Computed values

Calculations on tetragonal Co2FePd in P4/nmm with DFT-PBEsol (remark: doubtful) yield a magnetocrystalline anisotropy per atom (positive favours an easy axis over an easy plane) of -0.061 meV per atom and a K_u of -0.824 MJ/m³.
Calculations on tetragonal SrMnPb in P4/nmm (keeping the SrMnGe lattice) with DFT-PBEsol (remark: doubtful) yield a magnetocrystalline anisotropy per atom (positive favours an easy axis over an easy plane) of -0.277 meV per atom and a K_u of -1.869 MJ/m³.
Calculations on tetragonal WFe2Ni in P4/mmm with DFT-PBEsol (remark: doubtful) yield a magnetocrystalline anisotropy per atom (positive favours an easy axis over an easy plane) of 0.090 meV per atom.
With rVV10, we obtain for rhombohedral Fe2Sb3 in R-3c (biaxially strained by +0.75% in the (0001) plane) (remark: doubtful: the run may have ended in a false, metastable or unconverged electronic or spin state) a magnetocrystalline anisotropy per atom (positive favours an easy axis over an easy plane) of 0.068 meV per atom and a K_u of 0.531 MJ/m³.
Calculations on orthorhombic RuFeCo4 in Pmmm with DFT-PBEsol (remark: doubtful) yield a magnetocrystalline anisotropy per atom (positive favours an easy axis over an easy plane) of 0.038 meV per atom and a K_u of 0.551 MJ/m³.
With DFT (LDA), we obtain for hexagonal LaFe2Ga in P6_3/mmc (remark: doubtful) a magnetocrystalline anisotropy per atom (positive favours an easy axis over an easy plane) of 0.019 meV per atom, a K_u of 0.172 MJ/m³ and a local orbital moment on the most magnetic species of 0.015 μ_B.
Calculations on rhombohedral FePd in R-3m with DFT-PBEsol (remark: doubtful) yield a magnetocrystalline anisotropy per atom (positive favours an easy axis over an easy plane) of 0.051 meV per atom and a K_u of 0.623 MJ/m³. When FePd (L1_0, P4/mmm) is measured, the magnetic anisotropy constant is 1.8 MJ/m³ (298 K).
Calculations on tetragonal Fe3SnCd2 in P4/mmm (keeping the Fe3GaCd2 lattice) with DFT-PBEsol (remark: doubtful) yield a magnetocrystalline anisotropy per atom (positive favours an easy axis over an easy plane) of -0.097 meV per atom and a K_u of -1.095 MJ/m³.
Calculations on tetragonal RaFe2Bi2 in I4/mmm with DFT-PBEsol (remark: doubtful) yield a magnetocrystalline anisotropy per atom (positive favours an easy axis over an easy plane) of 0.821 meV per atom and a K_u of 5.187 MJ/m³.
With DFT-PBEsol, we obtain for orthorhombic NbFeIrNi in Pmmm (biaxially strained by -1.5% in the (001) plane) (remark: doubtful) a magnetocrystalline anisotropy per atom (positive favours an easy axis over an easy plane) of 0.055 meV per atom and a K_u of 0.686 MJ/m³.
With DFT-PBEsol, we obtain for trigonal Rh5Co in P-3m1 (biaxially strained by +0.5% in the (0001) plane) (remark: doubtful) a magnetocrystalline anisotropy per atom (positive favours an easy axis over an easy plane) of 0.019 meV per atom.
With DFT-PBEsol, we obtain for tetragonal TaMnPd2 in I4/mmm (remark: not the ground state; doubtful) a magnetocrystalline anisotropy per atom (positive favours an easy axis over an easy plane) of -0.966 meV per atom.
With DFT-PBEsol, we obtain for trigonal Fe3Cu2 in P-3m1 (remark: doubtful) a magnetocrystalline anisotropy per atom (positive favours an easy axis over an easy plane) of -0.026 meV per atom.
With DFT-PBEsol, we obtain for hexagonal Mg6MnAs2 in P-62m (-1.5% [0001] uniaxial strain) (remark: doubtful: differences from other cells or methods may come from unequal k-meshes, smearings or other settings) a magnetocrystalline anisotropy per atom (positive favours an easy axis over an easy plane) of 0.005 meV per atom and a K_u of 0.040 MJ/m³.
Calculations on MnCo7 in Fm-3m (+2% biaxial strain in the (001) plane) with DFT (LDA) (remark: doubtful) yield a magnetocrystalline anisotropy per atom (positive favours an easy axis over an easy plane) of -0.035 meV per atom, a K_u of -0.551 MJ/m³, a local orbital moment on the most magnetic species of 0.018 μ_B, an E(ε) − E(0) of 8.462 meV per atom and an avg. in-plane stress (+ = tension) of 4.615 GPa.
With DFT (LDA), we obtain for tetragonal CrPt5P in P4/mmm (remark: doubtful) a magnetocrystalline anisotropy per atom (positive favours an easy axis over an easy plane) of -0.295 meV per atom and a K_u of -3.266 MJ/m³.
With DFT (LDA), we obtain for isoferroplatinum (FePt3) (biaxially strained by +0.8% in the (001) plane) (remark: not the ground state; doubtful) a magnetocrystalline anisotropy per atom (positive favours an easy axis over an easy plane) of -0.132 meV per atom and a K_u of -1.499 MJ/m³. In the lab, FePt3 (chemically disordered, Fm-3m) shows a magnetic anisotropy constant of 0.006 MJ/m³ (film, uniaxial Ku, disordered by ion irradiation).
Calculations on 1T-VTe2 in P-3m1 (+1% uniaxial strain along [0001], other dimensions held) with DFT (LDA) (remark: doubtful) yield a magnetocrystalline anisotropy per atom (positive favours an easy axis over an easy plane) of -0.127 meV per atom.
Calculations on TaMnCu6 in P4/mmm with DFT-PBEsol (remark: doubtful) yield a magnetocrystalline anisotropy per atom (positive favours an easy axis over an easy plane) of 0.010 meV per atom and a K_u of 0.133 MJ/m³.
Calculations on orthorhombic Co2PtNi in Pmmm with SOGGA (remark: doubtful) yield a magnetocrystalline anisotropy per atom (positive favours an easy axis over an easy plane) of 0.513 meV per atom and a K_u of 7.073 MJ/m³.
With DFT-PBEsol, we obtain for tetragonal Sc2IrCo in P4/mmm (remark: doubtful) a magnetocrystalline anisotropy per atom (positive favours an easy axis over an easy plane) of -0.042 meV per atom and a K_u of -0.434 MJ/m³.
With DFT (LDA), we obtain for tetragonal CoPd2PtNi4 in P4/mmm (remark: doubtful) a magnetocrystalline anisotropy per atom (positive favours an easy axis over an easy plane) of 0.076 meV per atom and a K_u of 1.034 MJ/m³.
Calculations on tetragonal FeIr4In3 in P4/mmm (biaxially strained by -1.2% in the (001) plane) with DFT-PBEsol (remark: doubtful) yield a magnetocrystalline anisotropy per atom (positive favours an easy axis over an easy plane) of 0.465 meV per atom and a K_u of 4.773 MJ/m³.
Calculations on tetragonal CoPt5 in P4/mmm (keeping the CoAu5 lattice) with DFT-PBEsol (remark: doubtful) yield a magnetocrystalline anisotropy per atom (positive favours an easy axis over an easy plane) of -0.005 meV per atom and a K_u of -0.051 MJ/m³.
Calculations on cubic ordered Hf0.5Zr0.5Fe2 in F-43m (+1% [001] uniaxial strain) with DFT (LDA) (remark: doubtful) yield a magnetocrystalline anisotropy per atom (positive favours an easy axis over an easy plane) of 0.017 meV per atom, a K_u of 0.212 MJ/m³, a local orbital moment on the most magnetic species of 0.061 μ_B, an E(ε) − E(0) of 0.567 meV per atom and a uniaxial stress (+ tensile, − compressive) of 1.323 GPa.
Calculations on tetragonal FePt4PdSb in P4/mmm with DFT-PBEsol (remark: doubtful) yield a magnetocrystalline anisotropy per atom (positive favours an easy axis over an easy plane) of -0.113 meV per atom.
Calculations on MnPt2Al in Cmmm (+1% biaxial strain in the (010) plane) with rVV10 (remark: not the ground state; doubtful) yield a magnetocrystalline anisotropy per atom (positive favours an easy axis over an easy plane) of -0.257 meV per atom and a K_u of -2.712 MJ/m³.
Calculations on tetragonal MnCo2PtNi4 in P4/mmm with DFT-PBEsol (remark: doubtful) yield a magnetocrystalline anisotropy per atom (positive favours an easy axis over an easy plane) of -0.378 meV per atom and a K_u of -5.402 MJ/m³.
With DFT-PBEsol, we obtain for Co3PtN in P-4m2 (remark: not the ground state; doubtful) a magnetocrystalline anisotropy per atom (positive favours an easy axis over an easy plane) of -0.475 meV per atom and a K_u of -7.286 MJ/m³.
With DFT-PBEsol, we obtain for tetragonal CoCu5 in P4/mmm (remark: doubtful) a magnetocrystalline anisotropy per atom (positive favours an easy axis over an easy plane) of 0.049 meV per atom and a K_u of 0.704 MJ/m³.
With DFT-PBEsol, we obtain for trigonal CoPt2Cu2 in P-3m1 (remark: doubtful) a magnetocrystalline anisotropy per atom (positive favours an easy axis over an easy plane) of 0.042 meV per atom and a K_u of 0.517 MJ/m³.
With DFT-PBEsol, we obtain for tetragonal IrMn in P4/mmm (biaxially strained by +0.5% in the (001) plane) (remark: doubtful) a magnetocrystalline anisotropy per atom (positive favours an easy axis over an easy plane) of 0.339 meV per atom and a K_u of 4.261 MJ/m³.